First-principles data

Q: What does HSE06 on r²SCAN+rVV10 geometries give for a substrate-free Hf0.5Zr0.5O2 film 6 cation layers thick, cut parallel to the (001) plane of the tetragonal P42/nmc crystal (indexed on a 3.6 × 3.6 × 5.2 Å cell, Hf and Zr in alternate planes, with 1 H2O taken up on each face per 26 Å² cell) (remark: the same calculation in r2SCAN+rVV10 missed its lab check; the film left that phase as it relaxed, and what it became depends on the search)?
A: The ΔE_ads per H2O vs. the bare slab (exothermic if negative) is -1.802 eV.

Q: What does optB88-vdW//rev-vdW-DF2 give for the reaction Ti(CH3CH(CH2)CH3)Cl3* → Ti(CH3C(CH2)CH3)Cl3* + H* on Al-terminated γ-TiAl(110) (remark: this method puts whole depositions too far uphill)?
A: The reaction energy E_rxn, non-interacting separate adsorbates is 0.18 eV.